Calculated properties

Crystal; Symmetry; Case; Theory; Remark; Result
O vacancy with extra F near the In-terminated InAs(001)/Al2O3 interface; -; 0.4 Å into the amorphous Al2O3 from interface 1, the upper cation-terminated (001) face of InAs against Al2O3; HISS; "one site in one model; one charge is only metastable; includes a wider rearrangement of the stack; the same calculation in HSE06 missed its lab check"; +1/-1 trap level above the InAs valence band edge 1.52 eV
gaseous GaMe2(iPr); -; name: isopropyldimethylgallium; G0W0@ωB97X-D3(BJ)//ωB97X-D3(BJ); -; BE of occupied level 1 (levels counted from the highest, degeneracies grouped) 9.0 eV
reaction Ni(CH2CHCH2)(Cp)* → Ni(CH2CHCH2)* + (Cp)* on Ni-terminated δ-Ni2Si(100) (axes b < a < c) precovered with 1.9 CH2CHCH2 per nm²; -; slab area 1.05 × 10⁻¹⁴ cm² per cell; rev-vdW-DF2; "this method missed its lab check on clean surfaces' barriers; the layer rearranges into a higher form than its reference, and a lower one may exist"; transition-state energy referenced to the vapour-phase reactant -1.83 eV
the aqueous cleavage of the Si-O bond of Si(CH3)2(OH)-OSiH3 (a cluster model of a low-k organosilicate) by HF with H3PO4; -; 3 further explicit waters, etchant at 1 mol/L, its parts already together, associative path; r2SCAN-D4/SMD//B3LYP-D4; this method missed its lab check; "free energy of activation ΔG_act (25 °C, max. rise from reactants or any prior minimum) 62.8 kJ/mol; log10 of the pseudo-first-order Eyring rate constant per bond in s⁻¹ at 25 °C and 1 mol/L preassociated etchant 1.8"
amorphous-phase In2O3; -; "In atom (neighbours O at 2.14, 2.14, 2.16, 2.18 and 2.34 Å; H at 2.04 Å; nearest metal In at 3.14 Å; 2.04 Å from the defect) at an O vacancy holding one H (charge +1; as H on metal; the missing O was bonded to 4 In; nearest metals In at 2.2 Å, In at 2.3 Å, In at 2.3 Å, In at 2.6 Å and In at 3.9 Å)"; HSE06 on r2SCAN geometries; "such values missed their lab check, which had only other elements; a learned potential made the glass"; "nuclear quadrupole interaction constant C_Q(¹¹⁵In) 116 MHz; asymmetry η_Q of the quadrupole coupling tensor 0.72"
Mo(110)-(2×1)-O (θ = 1/2, 3-fold hollow sites); -; "O atom (in C4H10O3P; bonded to P, and to 2 Mo of the surface) of reacted BuPO3H2 (split into C4H10O3P (on Mo) and H (on O)), at a coverage of 0.55/nm²"; r2SCAN+rVV10; other products may be lower; "O–P bond length 1.55 Å; shortest O–Mo bond length to the surface 2.16 Å; maximum bond length r_max(O–Mo_surf) 2.25 Å; vertical distance above the highest heavy atom of the adsorbate-free surface 0.7 Å"
amorphous gallium-zinc oxide (5:1 Ga:Zn); -; "Ga atom (bonded to 4 O; 3.79 Å from the defect) at interstitial H (charge +1; as a hydroxyl; nearest metals Ga at 2.4 Å, Ga at 2.5 Å, Ga at 2.9 Å, Ga at 3.1 Å and Zn at 3.3 Å)"; r2SCAN meta-GGA; "such values missed their lab check; a learned potential made the glass"; "⁷¹Ga quadrupole coupling constant (C_Q) 31.6 MHz; asymmetry η_Q of the quadrupole coupling tensor 0.58"
AlH(CH3)_ad on the mixed Al–Sc termination of Al3Sc(111) already covered by Sc adatoms at an areal density of 10.3 nm⁻²; -; slab area 1.16 × 10⁻¹⁴ cm² per cell; rev-vdW-DF2; "this method missed its lab check on clean surfaces; an adsorbed state may be short-lived"; formation energy from bulk Al and gaseous CH4 -0.72 eV
Ir; #225; unsupported 5.01-nm-thick nanosheet with (100) faces, made, 26-layer slab at 300 K, current in the [011] direction, from site projections within atomic spheres; r2SCAN meta-GGA; -; relative contribution of atomic layer 13 from the top to the ballistic conductance 3.8 %
bare Ru(0001); -; "C atom (bonded to 3 H and C; one of 6 alike) of intact adsorbed SiH2(NHtBu)2, coverage 0.63 per nm²"; PBEsol ΔSCF on r2SCAN+rVV10 geometries; "its lab check passed, but had no case like this; at best metastable, as a reacted form is lower"; C 1s core-level binding energy relative to E_F (calibrated against one experimental peak) 284.63 eV
(10-10) face of AlN with no preadsorbed species; -; etch step CF3I(g) → CF2 (on 1 Al) + F (on 1 Al) + I (on 1 Al), where the CF2 is held only through its F, with no bond from its C to the surface (CF3I breaking its C-I bond), simulation box with 0.93 nm² in-plane area; rev-vdW-DF2//r2SCAN+rVV10; not checked against measurements; initial-state adsorption energy E_ad (negative for binding) -1.11 eV
Cu(110) (clean surface); -; "surface Cu atom (bonded to 7 Cu, and to O of the adsorbate; 0.1 Å above the adsorbate-free surface's top heavy atom; one of 2 alike) beside the adsorbed product of the step H2O → OH* + H* (H2O dissociates at a bond to H), at a coverage of 0.93/nm²"; r2SCAN on r2SCAN+rVV10 geometries; the product may have lower forms; "Bader charge on Cu in the ground state 0.26 e; final-state partial charge on Cu from Bader analysis, including the charge of the core hole 0.74 e"
Ge(111)–H (one H per surface Ge) after uptake of 14.4 O per nm²; -; reaction 1/2 O2(g) → O(surface), periodic surface cell, 1.25 nm² in area; RPBE//r2SCAN+rVV10; "r2SCAN+rVV10 missed its lab check on metals; a rebuilt layer, which a real surface needn't reach"; "avg. reaction energy, zero to current coverage -2.13 eV; interval-averaged reaction energy (coverage from 7.2/nm² to the current coverage) -1.96 eV"
gaseous InCl2(hmds); -; name: (bis(trimethylsilyl)amido)dichloroindium; ωB97M-V//ωB97X-D3(BJ); not checked against measurements; "ionization energy without geometry relaxation 8.91 eV; first adiabatic ionization energy 8.32 eV; EA (vertical) 0.23 eV; adiabatic electron affinity E_ea 1.99 eV; anion vertical electron detachment energy (VEDE) 3.22 eV"
TiB2; #191; C bound to the B vacancy, nearest neighbors of C: 3 B; PBEsol on rescaled r2SCAN geometries; not checked against measurements; "E_b of interstitial C to the vacancy (no ZPE, E_b > 0 for attraction) 8.03 eV; trapping energy of interstitial carbon at the vacancy (positive if trapping is favourable, including r2SCAN zero-point energy) 8.03 eV"
aqueous cleavage of the Si-O bond of Si(C(CH3)3)(CH3)2-OSiH3 (a cluster model of a silylated oxide or low-k film) by water (helped by H3PO4); -; microsolvated by 3 additional H2O, c(etchant) = 1 mol/L, direct path without an adduct; LC-ωPBE-D3(BJ)/SMD//B3LYP-D4; "this method missed its lab check; the change with temperature is unreliable"; "per-bond log10 TST rate (rate in s⁻¹) for 1 M etchant at T = 80 °C -7.2; per-bond log10 TST rate (rate in s⁻¹) for 1 M etchant at T = 160 °C -5.4"
reduced-density amorphous InGaZnO4 (ρ = 5.24 g cm⁻³); -; "In atom (with a share of the trapped electrons; neighbours O at 2.07, 2.18, 2.20, 2.37 and 2.37 Å; nearest metal In at 2.83 Å; 2.79 Å from the defect) at interstitial H (charge -1; as a hydroxyl; nearest metals Zn at 2.5 Å, Zn at 2.6 Å, In at 2.8 Å, Ga at 2.9 Å and Zn at 3.1 Å)"; LAK ΔSCF on r2SCAN geometries; "not checked against measurements; a learned potential made the glass; the structure isn't a minimum in HSE06; metals trap two of the electrons, and in HSE06 such forms are almost never as stable as charge +1; without the cell's charged background, about 0.2 eV higher per unit of positive charge"; E_B(In 3d) − ⟨E_B(In 3d, defect-free film)⟩ -0.47 eV
amorphous In-Ga-Zn-O (In:Ga:Zn = 1:3:6); -; "O atom (bonded to 2 Ga and 2 Zn; 1.78 Å from the defect) at an O vacancy with one H 4.0 Å away (charge -1; as H on metal; the missing O was bonded to 2 Ga and 2 Zn; the metals nearest to the vacant site are Ga at 1.3 Å, Zn at 1.8 Å, Zn at 2.0 Å, Zn at 3.1 Å and Ga at 3.6 Å)"; r2SCAN meta-GGA; "such values missed their lab check; a learned potential made the glass; metals trap two of the electrons, and in HSE06 such forms are almost never as stable as charge +1; includes a lasting rearrangement of the glass"; "¹⁷O quadrupolar coupling constant C_Q 2.67 MHz; asymmetry η_Q of the quadrupole coupling tensor 0.56"
Fe; #229; cleavage fracture on a (100) plane decorated with P_Fe substitutional defects, phosphorus sheet concentration 3.22/nm², equivalent to 1 in every 4 primitive planar cells, neutral supercell, split at an interlayer distance of 1.39 Å; r2SCAN on rescaled PBEsol geometries; not checked against measurements; "change in work of separation per P solute atom vs. the undoped crystal, without surface relaxation -0.72 eV; σ_max of the rigid traction–separation curve (estimated at the PBEsol peak position) 29.3 GPa; peak traction change Δσ_max/σ_max,0 relative to the pure crystal (estimated at the PBEsol peak opening) -9.2 %"
decomposition of surface-bound O3 to surface-bound O2 and O on Rh(111) already carrying 9.9 O adatoms per nm²; -; slab area 1.01 × 10⁻¹⁴ cm² per cell; rev-vdW-DF2; "not checked against measurements; the layer rearranges into a higher form than its reference, and a lower one may exist; it may split as it lands; the search may have missed a lower arrangement of the layer"; ΔE_rxn (species adsorbed separately) -1.57 eV
wurtzite GaN; P63mc; Sn on Ga's site next to a vacancy of Ga, charge 0, spin 1, about Cs symmetry, nucleus: N with 3 Ga at 1.87 to 1.88 Å, 3.51 Å from the atom with the most spin; HSE06 hybrid DFT; -; "smallest-magnitude principal value of the ¹⁴N hyperfine tensor 2.11 MHz; ¹⁴N A-tensor eigenvalue of intermediate magnitude 2.33 MHz; ¹⁴N HFC tensor principal value of greatest magnitude 5.95 MHz; core-polarization contribution to the ¹⁴N isotropic hyperfine coupling constant -1.27 MHz"
zinc-blende SiGe; #216; Au replacing Si, an ordered alloy, charge +1, spin 1, about C1 symmetry, nucleus: Si with 4 Ge at 2.39 to 2.40 Å, 3.96 Å from the atom with the most spin; PBEsol on HSE06 geometries; the ground state is unsure; site spin magnetisation (Voronoi-cell integration) 0.038 electrons
IrSi; #62; S bound to the Ir vacancy, S adjacent to 4 Si and 1 Ir; r2SCAN meta-GGA; rough, from a coarse k-mesh; relaxation volume 6.9 Å^3
CH2CHCCH(ads) → CHCHCCH(ads) + H(ads) on tetragonal MoSi2(110) (Mo/Si termination); -; -; optB88-vdW//rev-vdW-DF2; not checked against measurements; ΔE_rxn (species adsorbed separately) 0.17 eV